DFT results

According to GLLB-SC, YScInN3 (I4mm) (-1% biaxial strain in the (100) plane) has a hole mass (harmonic mean over directions) of 0.500 m_e.